DFT results

Formula & Symmetry & System & Method & Remark & Result \\
\hline
P4 Sb1 Y5 & R-3m, rhombohedral & - & r2SCAN & - & cell parameter a 4.063 Å; lattice constant c 50.70 Å \\
CrB-type NbB & Cmcm, orthorhombic & P replacing B, on 1 of 14 sublattice sites & r2SCAN & - & cell parameter a 3.323 Å; unit cell dimension b 8.770 Å; lattice constant c 3.192 Å; doped-site bond distance d_avg, averaged over the 2 nearest neighbours 2.064 Å; per-atom volume change ΔV/V0 1.852 % \\
Be3ZnO4 & I-42m & (100) surface, 8.0 Å film & r2SCAN & - & surface energy σ 3.24 J/m² \\
Hf2 N1 Ti1 & Immm, orthorhombic & (100) surface plane, 11.3-Å-thick slab & HSE12s & - & theoretical band gap 0.00 eV \\
Hf2Ti4NbN7 & I4mm & - & PBEsol & - & electronic DOS in a window of about ±0.4 eV centered on the Fermi energy 0.409 states/eV per atom \\
Cu1 In1 Nb1 Rh1 & F-43m, cubic & (110) surface plane, 4.4-Å-thick slab & HSE06 & doubtful & workfunction 4.23 eV \\
Te8 Ti3 Zr1 & - & 2D form & HISS & - & theoretical gap between the highest occupied and lowest unoccupied levels 0.041 eV \\
Bi4 S5 Se1 & C2/m, monoclinic & - & SCAN & doubtful: it includes the strain energy of another functional's geometry & ΔHf -0.25 eV/atom \\
Ir1 Na1 O6 Pb2 & R3, rhombohedral & - & PBEsol & - & electronic DOS in a window of about ±0.4 eV centered on the Fermi energy 0.387 states/eV per atom \\
Au1 Cu1 In1 Y1 & - & (110) surface slab, approximately 10 Å thick, with Ag on the outermost Au sites & MGGAC & - & workfunction 4.06 eV \\
S6 Sc5 & C2/m, monoclinic & (010) surface plane, 10.9-Å-thick slab & vdW-DF3-opt2 & - & electronic DOS in a window of about ±0.2 eV centered on the Fermi energy 0.598 states/eV per atom \\
Co1 Ni1 Sb2 Zr2 & Fdd2, orthorhombic & Fe replacing Co, on 1 of 4 sublattice sites & PET-OMat-S (machine-learned potential) & - & substitution energy E_sub 0.02 eV \\
Al3 Ru6 Ta1 Ti2 & P-3m1, trigonal & (10-10) surface plane, 7.4-Å-thick slab & HSE06 & - & workfunction 4.08 eV \\
CuC3NH4I & P-1, triclinic & 2D form, 1L & SOGGA & - & E_vac − E_CBM 3.39 eV \\
omega-WB2 & - & Au replacing W, on 1 of 16 sublattice sites & PBEsol & - & electronic DOS in a window of about ±0.4 eV centered on the Fermi energy 0.269 states/eV per atom \\
Hg2 Mg3 S1 Se4 & Cm, monoclinic & - & r2SCAN & - & cell parameter a 7.343 Å; unit cell dimension b 4.243 Å; lattice constant c 17.39 Å; crystal density 5.089 g cm⁻³; mean nearest-neighbour distance 2.563 Å; average distance from Se to its 4 nearest neighbors 2.604 Å \\